Calculated properties

| crystal | space group | system | functional | remark | result | experiment |
|---|---|---|---|---|---|---|
| Cd₄ZnTe₅ (cadmium zinc telluride) | Cm | - | Stillinger-Weber (force field) | - | volume 32.8 Å³ per atom | - |
| Y2CoO4 | Cmce | - | r²SCAN | - | magnetic moment 0.00 μB per atom | - |
| CuAu-I AlAs₂Ga | - | +1% uniaxial strain along [100] | GFN1-xTB (tight binding) | - | volume 22.9 Å³ per atom | - |
| AuO₃S | P2₁/m | - | HSE06@PBE | - | calculated band gap 1.12 eV | - |
| AsBi₂SbSe₃Te₃ | - | two-dimensional crystal, -2% biaxial strain in its plane | GGA-PBE | doubtful | ionization energy 5.28 eV | - |
| Ge₃Si₅ | Amm2 | +2% biaxial strain in the (100) plane | WC | - | volume 21.7 Å³ per atom | - |
| SiTe₂ | P3̄m1 | - | vdW-DF-C09 | - | density of states at the Fermi level 0.491 states/eV per atom; mean Fermi velocity 5.080 10⁵ m/s | - |
| Ge₂HfO₈Sn | Cmm2 | -2.4% biaxial strain in the (010) plane | GGA-PBEsol | - | volume 10.4 Å³ per atom | - |
| Cs₂Se (cesium selenide) | P6₃/mmc | at 1 GPa | HSE06@PBE | - | calculated band gap 2.92 eV | - |
| MnFePtPd intermetallic | P4mm | - | GGA-PBEsol | not the ground state | density of states within about 0.2 eV of the Fermi level 0.675 states/eV per atom; mean Fermi velocity 4.221 10⁵ m/s; spin polarisation near the Fermi level -40.54 %; largest spin moment on one atom 3.557 μB | - |
| SeTeZn₂ | R3m | +1.5% biaxial strain in the (0001) plane | GW (G0W0@PBE) | - | calculated band gap 1.42 eV | unstrained ZnSe0.5Te0.5 (alloy, F-43m): band gap = 2.12 eV |
| GaInO3 | R32 | - | r²SCAN | - | electron effective mass 0.21 electron masses | - |